Calculated properties

* monoclinic HfO$_{2}$ ($\bar{1}$11) surface after fluorination (18.3 × 10¹⁴ F atoms/cm²), surface Hf atom (bonded to 3 O and 4 F, and to S of the adsorbate; 2.1 Å below the adsorbate-free surface's top heavy atom) beside intact adsorbed BuSH, surface concentration Γ = 0.76 nm⁻²: r2SCAN on r2SCAN+rVV10 geometries (remark: the surface is metastable, as it has a lower form; a bond of the surface opens) ground-state Bader charge of Hf 2.68 e
* a-SiO$_{2}$ (4.1 OH/nm²), C atom (in a molecule with no bond to the surface; bonded to 3 H and Si; one of 3 alike) of intact adsorbed SiMe3F, surface concentration Γ = 0.69 nm⁻²: r2SCAN+rVV10 (remark: one small patch, and a learned potential made the glass; the surface is metastable, as it has a lower form) C-H bond distance 1.09 Å, C-Si bond distance 1.85 Å, vertical distance above the highest heavy atom of the adsorbate-free surface -0.6 Å